Simulation summary

Ni1 S6 Ti3 in P3̄1c / HSE06 / N(E) within ~0.4 eV of E_F 0.289 states/eV per atom
C2 P1 S1 V4 in P6̄m2, neutral vanadium vacancy defect (Va_V) (site 1 of 2), 32-atom host supercell / LAK / N(E) within ~0.4 eV of E_F 0.500 states/eV per atom
Cu4 Si3 Sr2 Zn1 in C222 / r2SCAN+SOC / N(E) within ~0.4 eV of E_F 0.378 states/eV per atom
C1 Ge3 Si6 in Imm2 / BEEF-vdW / N(E) within ~0.4 eV of E_F 0.061 states/eV per atom
EuFe2Si2 in I4/mmm, Cr substituting for Fe, 1 in 10 / PBEsol / N(E) within ~0.4 eV of E_F 2.013 states/eV per atom / spin polarization around the Fermi energy 50.31 % / total spin magnetic moment of the cell 37.05 μ_B / maximum atom-resolved spin moment 6.570 μ_B
Cu4 La1 Pt1 in P6̄m2, nickel substitutional on platinum (Ni_Pt), 1 of 6 replaced / HSE06 / N(E) within ~0.4 eV of E_F 0.384 states/eV per atom
Cu2 Sc3 Zn1 in P3̄m1, neutral interstitial oxygen atom (Oᵢ), 36-atom host supercell / HISS / N(E) within ~0.4 eV of E_F 0.472 states/eV per atom
Mo3 Nb2 S7 Se3 in Cm / r2SCAN+D3(BJ) / N(E) within ~0.4 eV of E_F 0.240 states/eV per atom
Al4 Cu1 Pd1 Y2 in Amm2, nickel substitutional on copper (Ni_Cu), 1 of 4 replaced / HSE06 / N(E) within ~0.4 eV of E_F 0.264 states/eV per atom
C2 N5 Nb4 Ta3 in P3m1 / mBEEF / N(E) within ~0.4 eV of E_F 0.361 states/eV per atom
Ir2 Ta1 Ti5 in P4̄m2, neutral titanium-on-tantalum antisite defect (Ti_Ta), 32-atom host supercell / HSE12s / N(E) within ~0.4 eV of E_F 0.848 states/eV per atom
Ag2 As1 Se4 Sn1 in P1, neutral selenium vacancy defect (v_Se) (next to 3 Ag, 1 As and 2 Sn), 32-atom host supercell / PBEsol / N(E) within ~0.4 eV of E_F 0.298 states/eV per atom
Cu6 Ga5 Hf3 in C2/m / mBEEF / N(E) within ~0.4 eV of E_F 0.389 states/eV per atom
Au2 Co5 Fe1 N2 in I4/mmm / PBEsol / N(E) within ~0.4 eV of E_F 1.009 states/eV per atom / spin polarization around the Fermi energy -61.93 % / maximum atom-resolved spin moment 2.406 μ_B / magnetocrystalline anisotropy per atom (positive favours an easy axis over an easy plane) -0.054 meV/atom / MCA energy density (+ easy axis, − easy plane) -0.799 MJ/m³ / orbital part of the moment on the most strongly magnetic element 0.054 μ_B
Co1 In2 Zr6 in P6̄2m / OFR2 / N(E) within ~0.4 eV of E_F 1.142 states/eV per atom
Fe1 O6 Sn2 Zn1 in R3, cobalt substitutional on iron (Co_Fe), 1 of 4 replaced / PBEsol / N(E) within ~0.4 eV of E_F 0.361 states/eV per atom / spin polarization around the Fermi energy -95.58 % / total spin magnetic moment of the cell 15.47 μ_B / maximum atom-resolved spin moment 3.562 μ_B
Mg5 Sr1 Zn2 in Immm / r²SCAN / N(E) within ~0.4 eV of E_F 0.451 states/eV per atom
Al4 Au3 Fe2 Rh3 in I4/mmm / BEEF-vdW / N(E) within ~0.4 eV of E_F 0.521 states/eV per atom / spin polarization around the Fermi energy -43.52 % / maximum atom-resolved spin moment 2.913 μ_B
Al1 Fe3 Ga1 in R3̄m, cadmium substitutional on aluminum (Cd_Al), with 16.7% cadmium / SOGGA / N(E) within ~0.4 eV of E_F 0.788 states/eV per atom / spin polarization around the Fermi energy -28.91 % / total spin magnetic moment of the cell 33.14 μ_B / maximum atom-resolved spin moment 1.916 μ_B
Ge3 Hf3 Zr2 in P6₃/mcm, tantalum substitutional on zirconium (Ta_Zr), 1 of 8 replaced / r2SCAN+SOC / N(E) within ~0.4 eV of E_F 0.478 states/eV per atom
Hf2 Sc8 Zr1 in P1̄ / HSE06 / N(E) within ~0.4 eV of E_F 1.118 states/eV per atom
Cr1 Nb2 in I4/mmm / HSEsol / N(E) within ~0.4 eV of E_F 0.794 states/eV per atom
Nb1 S2 Se2 Sn1 in P3̄m1 / HSE06+D3(BJ) / N(E) within ~0.4 eV of E_F 0.233 states/eV per atom
Al1 Sn2 Ti5 in I4/mcm / HSE06 / N(E) within ~0.4 eV of E_F 0.723 states/eV per atom
SnSbTe3 in P21/m, Si substituting for Sb, 1 in 8 / rVV10 / N(E) within ~0.4 eV of E_F 0.502 states/eV per atom
Ti3Ta2C4 in C2/m, Nb substituting for Ta, 1 in 6 / r2SCAN-L / N(E) within ~0.4 eV of E_F 0.342 states/eV per atom
C5 Y4 in Pbam, silicon substitutional on carbon (Si_C) (site 3 of 3), 1 of 20 replaced / HSEsol / N(E) within ~0.4 eV of E_F 0.235 states/eV per atom
Ag1 Au5 Ga1 in P4/mmm / r²SCAN / N(E) within ~0.4 eV of E_F 0.273 states/eV per atom
Ga1 Ru2 Y5 in Fmmm / HSE06 / N(E) within ~0.4 eV of E_F 0.596 states/eV per atom
Zr6C2O in Pnnm / r²SCAN / N(E) within ~0.4 eV of E_F 0.694 states/eV per atom
Ag3 Pt5 in Cmmm, neutral platinum vacancy defect (v_Pt) (site 3 of 3), 32-atom host supercell / r²SCAN / N(E) within ~0.4 eV of E_F 0.760 states/eV per atom
LaRhSn2 in R-3m, Co substituting for Rh, 1 in 8 / PBEsol / N(E) within ~0.4 eV of E_F 0.557 states/eV per atom